DFT results

crystal	space group	case	theory	remark	result
Lu5Sc3Te	P-62m	-	PBE	-	density of states within about 0.4 eV of the Fermi level 1.088 states/eV per atom; highest zone-centre vibration of the computed cell 187.9 cm⁻¹; energy of mixing from Lu8Te and Sc8Te in the P-62m structure 25.24 meV/atom
ZrTiSi4	F222	neutral Si vacancy (next to 9 Si, 3 Ti and 2 Zr), 36-atom cell	PBEsol	-	density of states within about 0.4 eV of the Fermi level 0.448 states/eV per atom
BeCu3O4	P3m1	N substituting for O (site 1 of 4), 25% N	PW91	-	density of states within about 0.4 eV of the Fermi level 0.643 states/eV per atom
HfGa2-type TiAl2	-	Zn-on-Al substitution (next to 6 Al and 6 Ti), 1 of 16 replaced	PBEsol	-	density of states within about 0.4 eV of the Fermi level 0.439 states/eV per atom
titanium carbide Ti8C5	R-3m, No. 166	-	PBE	-	density of states within about 0.4 eV of the Fermi level 0.501 states/eV per atom
Au	Fm-3m	Ag substituting for Au, 1 in 27	PBEsol	doubtful	density of states within about 0.4 eV of the Fermi level 0.337 states/eV per atom
tantalum titanium molybdenum sulfide Ta2TiMoS8	Pmm2, No. 25	-	r2SCAN+rVV10	-	density of states within about 0.4 eV of the Fermi level 0.563 states/eV per atom
WP2	Cmc21	neutral P vacancy (4-fold site), 36-atom cell	WC	-	density of states within about 0.4 eV of the Fermi level 0.329 states/eV per atom
titanium nickel silicide TiNiSi2	Pmmm, No. 47	Fe-on-Ni substitution, 1 of 8 replaced	r2SCAN	-	density of states within about 0.4 eV of the Fermi level 0.517 states/eV per atom
3R-CaSi2	R-3m	neutral Si vacancy, under -1.2% of biaxial strain in the (0001) plane, 48-atom cell	PBEsol	-	density of states within about 0.4 eV of the Fermi level 0.295 states/eV per atom
W	-	substitutional Hf impurity, 1 of 32 replaced	PBEsol	-	density of states within about 0.4 eV of the Fermi level 0.437 states/eV per atom
hafnium tungsten titanium oxide HfWTi2O8	Cmm2, No. 35	neutral Ti monovacancy (site 2 of 2), supercell size: 24 atoms	PBEsol	-	density of states within about 0.4 eV of the Fermi level 0.000 states/eV per atom
lanthanum rhodium silicide LaRhSi3	I4mm, No. 107	Sb-on-Si substitution (5-fold site), 1 of 15 replaced	PBEsol	doubtful: the average over energy may be far from the value at the Fermi level itself, and can even change the other way	density of states within about 0.4 eV of the Fermi level 0.345 states/eV per atom
rock salt VC	-	-	PBE	-	density of states within about 0.4 eV of the Fermi level 0.542 states/eV per atom
NbWS4	P-6m2	neutral Nb-on-W antisite, 24-atom cell	PBE+D3(BJ)	doubtful	density of states within about 0.4 eV of the Fermi level 0.476 states/eV per atom
Ga3SbS4	I4/mmm, No. 139	Sn-on-Sb substitution, 1 of 4 replaced	PBE	-	density of states within about 0.4 eV of the Fermi level 0.407 states/eV per atom
breithauptite (SbNi)	P6_3/mmc, No. 194	-	r2SCAN+rVV10	-	density of states within about 0.4 eV of the Fermi level 0.476 states/eV per atom
intermetallic Ta4Zn5	I4/mmm, No. 139	neutral Ta monovacancy, supercell size: 27 atoms	WC	-	density of states within about 0.4 eV of the Fermi level 0.531 states/eV per atom
Heusler Ni2MnSn	Fm-3m	-	PBE	-	density of states within about 0.4 eV of the Fermi level 0.649 states/eV per atom; spin polarisation near the Fermi level -26.35 %; largest spin moment on one atom 3.463 μB
intermetallic ZrCo2	Fd-3m, No. 227	Hf-on-Zr substitution, doped with 12.5% hafnium	PBEsol	-	density of states within about 0.4 eV of the Fermi level 1.244 states/eV per atom
strontium titanium niobium oxide Sr2TiNbO6	I4/m, No. 87	Sc-on-Sr substitution, 1 of 6 replaced	AM05	-	density of states within about 0.4 eV of the Fermi level 0.301 states/eV per atom
AgHgLi6	P4/mmm	-	r2SCAN	-	density of states within about 0.4 eV of the Fermi level 0.388 states/eV per atom
hafnium zirconium titanium nitride HfZr2TiN4	P2/m, No. 10	S-on-N substitution (next to 2 Hf, 1 Ti and 3 Zr), 1 of 16 replaced	optB88-vdW	-	density of states within about 0.4 eV of the Fermi level 0.362 states/eV per atom
intermetallic VIr3	I4/mmm, No. 139	neutral vanadium-on-Ir antisite defect (site 1 of 2), supercell size: 32 atoms	r2SCAN+SOC	-	density of states within about 0.4 eV of the Fermi level 0.745 states/eV per atom